Q: What does r2SCAN+rVV10 give for the MgPtNiAl(110) surface in F4̄3m, cubic (8.5-Å-thick slab)?
A: The surface energy γ is 1.55 J/m².

Task: estimate the DFT-LDA result for the Zr₂AuGe₂(100) surface in P4/mbm, tetragonal (10.2-Å-thick slab).
Answer: surface energy γ 1.89 J/m²

Q: What does optPBE-vdW give for the Zr₃O(101̄0) surface in R3̄c, rhombohedral (8.1-Å-thick slab) (remark: doubtful: it includes the strain energy of another functional's geometry)?
A: The surface energy γ is 1.91 J/m².

Task: estimate the PET-OMAD-S (machine-learned potential) result for the LaY₅Bi₆(010) surface in C2/m, monoclinic (20.0-Å-thick slab).
Answer: surface energy γ 0.96 J/m²